crystal	symmetry	case	method	remark	result
monoclinic ZrO2	P21/c, #14	complex of N at the O position and Ga at the Zr position (N_O–Ga_Zr), charge +1, spin 1/2, on the O site with 3 Zr at a mean 2.09 Å, about C1 symmetry, nucleus: Ga with 4 O at 1.85 to 2.17 Å and 1 N at 1.93 Å, part of the defect, 1.93 Å from the atom with the most spin	DFT-HSE06	this charge is never the stable one; the isotropic part lacks core polarization	smallest-magnitude principal value of the ⁶⁹Ga hyperfine tensor -110 MHz; middle principal value of A(⁶⁹Ga) by magnitude -115 MHz; largest-magnitude principal value of the ⁶⁹Ga hyperfine tensor -118 MHz
the reactant complex of the gas-phase protolysis Mo(OH)3Cl2 + H2O → Mo(OH)4Cl + HCl	-	doublet	r2SCAN-D4//ωB97X-D3(BJ)	not checked against measurements	ΔH(298 K) relative to separated reactants -55.2 kJ mol⁻¹
reaction Rh(EtCp)(cod)* → Rh(cod)* + (EtCp)* on Rh(111) precovered with 5.7 NH per nm²	-	1.57 nm² cell, cod: 1,5-cyclooctadiene	rev-vdW-DF2	this method missed its lab check on clean surfaces' barriers; any barrier to entering the layer is left out; the saddle is mainly another motion than the bond's breaking	apparent activation energy relative to the gas-phase reactant 0.24 eV
θ-Al2O3	C2/m	F on O's site next to Hf on Al's site, in its lowest form at each charge	DFT-r2SCAN	not checked against measurements	(1−/2−) level relative to the valence band maximum 5.28 eV; shift per unit pressure of the (-1/-2) defect level measured from the valence band edge, E_T − E_V 14 meV/GPa; d[E_C − ε(-1/-2)]/dP 31 meV/GPa
a-GaZnO (Ga:Zn = 1:5)	-	O atom (bonded to 1 Ga and 3 Zn; 2.70 Å from the defect) at an O vacancy holding one H (charge +1; as H on metal; the missing O was bonded to 1 Ga and 2 Zn; nearest metals Ga at 1.7 Å, Zn at 1.9 Å, Zn at 2.1 Å, Ga at 3.2 Å and Zn at 3.2 Å)	DFT-r2SCAN	such values missed their lab check; a learned potential made the glass	C_Q(¹⁷O) 3.69 MHz; quadrupolar asymmetry parameter η_Q 0.27
amorphous In-Zn oxide (In:Zn = 1:1)	-	O atom (bonded to 3 In and 1 Zn; 3.19 Å from the defect) at interstitial H (charge +1; as a hydroxyl; nearest metals In at 2.4 Å, Zn at 2.4 Å, In at 2.7 Å, Zn at 2.7 Å and In at 2.7 Å)	DFT-r2SCAN	such values missed their lab check; a learned potential made the glass	C_Q(¹⁷O) -2.94 MHz; quadrupolar asymmetry parameter η_Q 0.87
uncovered (111) face of copper	-	C atom (in CO; bonded to O, and to 3 Cu of the surface) of the adsorbed product of the step Ni(CO)4 → Ni(CO)3* + CO*, at a coverage of 1.14/nm²	RPBE ΔSCF on r2SCAN+rVV10 geometries	not checked against measurements; the product may have lower forms	C 1s BE shift (adsorbate-free surface WF added, ref. C bound to O and Ni in Ni(CO)4 gas) -3.54 eV
vacuum-separated Hf0.5Zr0.5O2 (001) slab containing 8 cation planes and constructed from the tetragonal structure (space group P42/nmc)	-	3.6 x 3.6 x 5.2 Å reference cell for hkl, interleaved Hf and Zr planes, top and bottom surfaces each with 2 H2O adsorbed per 26 Å² cell	PBEsol on r2SCAN+rVV10 geometries	the same calculation in r2SCAN+rVV10 missed its lab check; it may have no barrier to the lower form; only metastable	E_surf (mean of both faces, relative to the crystal and free H2O at 0 K) -0.1 J m-2; ΔE per adsorbed H2O with respect to the clean film (negative when adsorption is favored) -1.213 eV
aminated monoclinic HfO2(001), with 3.8 bridging NH2 and 3.8 bridging OH per nm²	-	band of the antisymmetric N-H stretch of weakly hydrogen-bonded NH2 bonded to two Hf (2 modes per cell) at the reacting site after the step N-H* + HfCl4 → N-HfCl3* + HCl, 1.1 nm² cell	DFT-PBEsol	not checked against measurements; the product may have lower forms	I_IR per cell (E ⊥ surface) 1.7 km/mol
acidic hydrolysis of Si(OH)3-F with H3O⁺ in aqueous solution (Si–F bond scission)	-	1 extra explicit H2O, 1 M etchant, associative mechanism	PBE0-D3(BJ)/SMD//B3LYP-D4	this method missed its lab check; with so few waters the separated reactants lie too high, so the etchant seems too reactive	G(reactant complex) − G(separated reactants) at 25 °C 23.5 kJ mol⁻¹; first transition-state free energy referenced to the reactants at infinite separation (silicon–oxygen bond formation, 25 °C) 65.7 kJ mol⁻¹; G_rel of the intermediate (adduct, 25 °C, separated reactants as reference) 61.0 kJ mol⁻¹; G_rel of transition state 2 (H transfer and Si–F bond rupture, 25 °C, zero at the isolated reactants) 115.3 kJ mol⁻¹; G_rel of the product complex (25 °C, reference: infinitely separated reactants) 68.3 kJ mol⁻¹
OH adsorbed on the Mo(110) surface precovered with 1.8 × 10^14 CH2CHCHCH2/cm²	-	in-plane cell area 1.12 nm²	RPBE//rev-vdW-DF2	the same calculation in rev-vdW-DF2 missed its lab check on clean surfaces; the layer has a lower arrangement that the search missed	formation energy w.r.t. H2O(g) + H2(g) -0.72 eV; change in E_ads with respect to the pristine surface (positive = less strongly bound) 0.16 eV
a Si dangling bond (backed by two N and one O) with added S near the interface of SiO2 on Si3N4	-	0.7 Å into the amorphous Si3N4 from interface 2	TASK	one site in one model; a lower structure may be missing; the same calculation in HSE06 missed its lab check	(0/-1) charge transition level above the VBM of amorphous Si3N4 1.01 eV
amorphous SiO_x network with stoichiometry x = 1.75 (represented by Si40O70)	-	one N2 molecule, lowest-energy interstitial site of one cell, centre 3.05 Å from the nearest pristine host atom, shortest contact with the host N···O 3.08 Å	rev-vdW-DF2 on r2SCAN+rVV10 geometries	not checked against measurements; the glass is a bond-switching model	energy of solution from the gas phase (negative if energetically favourable) -0.22 eV
WN	Pm-3m, #221	He bound to the W vacancy, He coordinated by 4 N, vacancy formation energy included, He referenced to He gas and removed W to elemental W	RPBE on rescaled r2SCAN geometries	not checked against measurements	solution energy without ZPE correction 5.15 eV; dissolution energy with r2SCAN zero-point correction 5.26 eV
β-Si3N4(0001) with surface group densities of 6.0 nm⁻² for NH2 and 6.0 nm⁻² for NH	-	etch step (*N)2HfF2 + HF(g) + H2O(g) → (*N)HfF3 + *NH + H2O(g) (HF breaking the Hf-N back bond, with H2O as the proton's relay; once the site has reacted with 1 HF; Hf in place of the reacting Si atom; the site also has a dative bond to *NH; the site also has a dative bond to *NH2), simulation cell of 1.50 nm²	r2SCAN+rVV10	not checked against measurements; a proton is already shared or passed in the adsorbed state	coadsorption energy E_coads of both reactant molecules (negative = bound) -1.59 eV
loss of one H atom from adsorbed CHC to the Ru(10-15) surface, leaving C2* and H*, at an oxygen precoverage of 8.9 atoms per nm²	-	in-plane cell area 1.35 nm²	harmonic transition-state theory on r2SCAN+rVV10//rev-vdW-DF2	the same calculation in rev-vdW-DF2 missed its lab check on clean surfaces' barriers; the layer rearranges into a higher form than its reference, and a lower one may exist; the search may have missed a lower arrangement of the layer	200 °C forward rate constant, log10(k/s⁻¹) 5.3; 300 °C forward rate constant, log10(k/s⁻¹) 6.7; 400 °C forward rate constant, log10(k/s⁻¹) 7.7; log10 of the reverse rate coefficient in s⁻¹ per surface site at 300 °C, for unit coverages of the reacting species 11.5
zinc-blende GaAs	F-43m	Ti on Ga's site, charge -1, 2 unpaired electrons, no free-carrier scattering, 1e20 defects/cm³	PBEsol (partly with r2SCAN force constants) + T-matrix and Boltzmann transport	the same calculation in r2SCAN missed its lab check on dopants that give free carriers; the defect's scattering is probably a little low; leaves out scattering by the defect's spin or reorientation; from a small supercell, whose images affect the defect strongly; the force constants are rough; sensitive to a small gap between the defect's levels	phonon thermal conductivity degradation (T = 300 K) 38 %; increase in thermal resistivity at room temperature 17 m K/kW
surface step CCCHCHO* + O* → CCCHCO* + OH* on the (100) face of iridium	-	-	r2SCAN+rVV10//rev-vdW-DF2	not checked against measurements	reaction energy for separately adsorbed reactants and products -0.31 eV
Ga vacancy with added 2 H near the interface of Si3N4 on the polar faces of Al0.25Ga0.75N	-	depth 3.2 Å in Al0.25Ga0.75N from interface 1 between metal-polar (0001) Al0.25Ga0.75N and Si3N4	DFT-r2SCAN	one site in one model; this method missed its lab check	bond length N-H (q = -1) 1.025 Å; ν̃_harm(N-H), charge state -1 3358 cm⁻¹; fundamental N-H stretch frequency (anharmonic), charge state -1 3189 cm⁻¹; harmonic ω(N-D) at charge state -1 2454 cm⁻¹; N-D stretch frequency including anharmonicity, defect charge -1 2363 cm⁻¹
amorphous 4:1:1 indium-gallium-zinc oxide	-	H atom (neighbours Zn at 1.67 Å (which has 3 O), In at 2.14 Å (5 O); nearest O at 2.39 and 2.71 Å) at an O vacancy with one H 2.0 Å away (charge 0; as H on metal; the missing O was bonded to 3 In and 1 Zn; the metals nearest to the vacant site are In at 1.9 Å, Ga at 1.9 Å, In at 2.5 Å, In at 3.0 Å and Zn at 3.0 Å)	LAK on r2SCAN geometries	not checked against measurements; a learned potential made the glass; the structure isn't a minimum in HSE06; it may ionize in a larger cell; this form is never the stable one in HSE06	¹H isotropic hyperfine parameter a 89 MHz; principal ¹H hyperfine coupling constant of least magnitude 86.0 MHz; A_mid(¹H) (hyperfine principal value of intermediate magnitude) 87.0 MHz; largest-magnitude eigenvalue of the ¹H hyperfine matrix 94.0 MHz
uncovered (111) face of platinum	-	Hf atom (bonded to 3 N and 5 C) of intact adsorbed HfCp(NMe2)3, at a coverage of 0.94/nm²	r2SCAN on r2SCAN+rVV10 geometries	-	Q_Bader of Hf (ground state) 2.24 e; Bader charge on Hf in the core-hole state, including the charge of the hole 2.03 e; adsorbate's uptake of Bader electrons in response to core ionisation (overstates the charge transfer) 0.93
gas-phase ion-pair formation e⁻ + As(SMe)3 → As(SMe)2⁺ + SMe⁻ + e⁻	-	-	B2GP-PLYP-D3(BJ)//ωB97X-D3(BJ)	not checked against measurements	thermochemical onset at 0 K 7.46 eV
α-cristobalite SiO2(101) with 4.9 single silanols per nm²	-	band of the O-H stretch of OH bonded to Si (one mode per cell) at the reacting site after the step O-SiMe3* + BCl3 → O-BCl2* + SiMe3Cl (earlier: SiMe3(NMe2) binds at O-H and loses NMe2 as HNMe2), 1.6 nm² cell	r2SCAN+rVV10	such values missed their lab check in r2SCAN+rVV10; the product may have lower forms	harmonic frequency 3811 cm⁻¹; anharmonic wavenumber estimated from a Morse potential 3625 cm⁻¹; harmonic frequency of the deuterated isotopologue (D replacing H) 2775 cm⁻¹
unpassivated (110) face of rutile-structured TiO2	-	ordered monolayer of the carboxylic acid C13H10O2 (R-COOH → RCOO* + H*, R = biphenyl-4-yl, H* on a surface anion), surface density 5.23 molecules per nm², 2 in each cell	r2SCAN+rVV10 on rev-vdW-DF2 geometries	this kind of calculation missed its lab check; sensitive to the slab's thickness; such changes were mostly too negative; not every molecule is bonded to the surface; protons moved, so the layer isn't quite the equation's product	coating-induced work function change Δφ from the vacuum level shift under flat-band conditions -2.55 eV